First-principles data

1. MoF6 adsorbed on the Mo(110) surface precovered with 10.7 × 10^14 O atoms/cm², 1.12 nm² cell: RPBE//rev-vdW-DF2 (remark: the same calculation in rev-vdW-DF2 missed its lab check on clean surfaces; the layer rearranges into a higher form than its reference, and a lower one may exist; an adsorbed state may be short-lived; the layer has a lower arrangement that the search missed) adsorption energy E_ads (negative = bound) -0.18 eV, change in E_ads with respect to the pristine surface (positive = less strongly bound) 1.28 eV
2. HI(ads) on Rh(111) at a preadsorbed hfac coverage of 1.3 nm⁻², 1.57 nm² cell, hfac: hexafluoroacetylacetonate: rev-vdW-DF2 (remark: this method missed its lab check on clean surfaces) adsorption energy E_ads (negative = bound) -1.00 eV
3. O2 on the Ru(10-15) surface at a p-cymene precoverage of 0.6 molecules nm⁻², 1.69 nm² cell, cymene: p-cymene: optB88-vdW//rev-vdW-DF2 (remark: the same calculation in rev-vdW-DF2 missed its lab check on clean surfaces; an adsorbed state may be short-lived; it may split as it lands; the search may have missed a lower arrangement of the layer) adsorption energy E_ads (negative = bound) -3.03 eV
4. BH3 adsorbed on the Ir(211) surface precovered with 12.8 × 10^14 F atoms/cm², 1.09 nm² cell: rev-vdW-DF2 (remark: this method missed its lab check on clean surfaces; the layer rearranges into a higher form than its reference, and a lower one may exist) adsorption energy E_ads (negative = bound) -2.04 eV